Simulation summary

As measured, unstrained HfO2 (phase not stated) has a smallest direct gap of 5.9 eV. At the DFT-r2SCAN level, rutile HfO2 (space group P42/mnm) (+1.2% uniaxial strain along [100]) shows a computed smallest direct gap of 4.591 eV.

At the PBE+U level, Tl2FeF4 (space group P4122) shows a formation energy of -2.23 eV per atom.

According to DFT-PBE, L12 PdCu3 (space group Pm-3m) (remark: doubtful) has a mean Fermi velocity of 6.240 10⁵ m/s.

According to DFT-PBEsol, TiSi3C4 (space group P-4m2) has a volume of 11.0 Å³ per atom.